LiScCoH5 (space group P4/nmm) (+3% biaxial strain in the (001) plane) was studied in PBE (remark: doubtful), where its lowest zone-center optical phonon frequency (negative if imaginary) equals 75.28 cm-1.